Computed values

Within DFT-r2SCAN, RbNbTeO₆ [Imma, #74] is found to have an elastic constant (C11) of 248 GPa, an elastic constant (C12) of 50.5 GPa, an elastic constant (C13) of 74.8 GPa, an elastic constant (C22) of 243 GPa, an elastic constant (C23) of 72.3 GPa and an elastic constant (C33) of 228 GPa.